BaPbAsCl (Pmm2) (on the lattice of BaPbPCl) was studied in BEEF-vdW, where its density of states within about 0.2 eV of the Fermi level equals 0.205 states/eV per atom. Within PBEsol, α-MoB₂ is found to have a density of states within about 0.2 eV of the Fermi level of 0.488 states/eV per atom, a mean Fermi velocity of 6.439 10⁵ m/s, a shear modulus (Hill average) of 174.7 GPa, a Young's modulus (Hill average) of 443.4 GPa, an elastic constant C11 of 618.5 GPa and an elastic constant C12 of 135.7 GPa. As measured, MoB2 (phase not stated) has a Young's modulus of 569 GPa. CoNiPd₂ (P6̄m2, hexagonal) was studied in AM05, where its density of states within about 0.2 eV of the Fermi level equals 1.463 states/eV per atom, its spin polarisation near the Fermi level equals -78.38 % and its largest spin moment on one atom equals 1.940 μB. V₄Mn₅ (I4/mmm, tetragonal) ([001]–[100] shear strain: +4.5%) was studied in PBEsol, where its density of states within about 0.2 eV of the Fermi level equals 0.971 states/eV per atom, its energy relative to the unstrained cell equals 6.706 meV/atom and its shear stress equals 4.222 GPa. Within r²SCAN, BaYSb (I4/mmm, tetragonal) is found to have a density of states within about 0.2 eV of the Fermi level of 1.295 states/eV per atom. ZrNbF₆ (Fm3̄m, cubic) was studied in LDA (remark: doubtful: a missing or small moment may come from starting with too little spin, or none), where its density of states within about 0.2 eV of the Fermi level equals 1.081 states/eV per atom. A15 Mo₃Pt (Pm3̄n, cubic) (biaxially strained by +2% in the (001) plane, cell otherwise fixed) was studied in r²SCAN, where its density of states within about 0.2 eV of the Fermi level equals 1.086 states/eV per atom, its energy relative to the unstrained cell equals 23.81 meV/atom and its mean in-plane stress, positive in tension equals 11.99 GPa. Within r2SCAN+SOC, BaRh₃Cd₂ (P6/mmm, hexagonal) is found to have a density of states within about 0.2 eV of the Fermi level of 1.039 states/eV per atom.